First-principles data

dangling bond on a Ga atom back-bonded to two As and one O, near the interface between Al2O3 and In0.5Ga0.5As(001) terminated by cations, 0.5 Å into the In0.5Ga0.5As from interface 2, the lower cation-terminated (001) face of In0.5Ga0.5As against Al2O3, total charge +1, reaction: Ga-H → bare Ga + H in a nearby bond / r²SCAN (remark: one path at one site in one model; the bonds that change differ from those named; not checked against measurements) / energy of the transition state relative to the neutral passivated site alone and a hole at the valence edge of In0.5Ga0.5As 1.26 eV